Task: estimate the transition-state theory on optB88-vdW//r2SCAN+rVV10 result for the reaction Ru(tmm)(CO)3 → Ru(tmm)(CO)2* + CO (Ru(tmm)(CO)3 = tricarbonyl(trimethylenemethane)ruthenium) at a full inhibitor layer of trimethoxy(phenyl)silane (bound by SiPh(OMe)3 + H* → SiC8H11O2* + CH4O; 2.1 per nm²) on amorphous SiO2 with 4.1×10¹⁴ OH/cm² (1.45 nm² surface unit cell, gas-phase pressure of 10 Pa) (remark: not checked against measurements; one patch of a glass that a learned potential made; the slab has a lower form; with estimated vibrations).
Answer: decadic logarithm of the rate coefficient in s⁻¹ for reaction out of the adsorbed state at 250 °C -11.1

Task: estimate the PBE0-D3(BJ)/SMD//B3LYP-D4 result for the H3O⁺-assisted cleavage of the Si–N bond of Si(NHSiH3)2(OH)-NHSiH3 (a Si3N4 model cluster) by H3PO4 in water (3 extra explicit H2O, [preassociated etchant] = 1 M, associative mechanism) (remark: this method missed its lab check).
Answer: ΔG of the reactant complex vs. separated reactants (25 °C) 3.5 kJ/mol, activation free energy from the separated reactants to the first transition state (Si–O bond formation) at 25 °C 36.7 kJ/mol, ΔG(INT1, adduct) at 25 °C relative to separated reactants 9.5 kJ/mol, Gibbs free energy of the second intermediate (adduct) relative to the separated reactants at 25 °C -2.9 kJ/mol, Gibbs free energy of the second transition state (H transfer) relative to the separated reactants at 25 °C -2.7 kJ/mol and free energy of adduct intermediate IM3 with respect to the isolated reactants at 25 °C -11.8 kJ/mol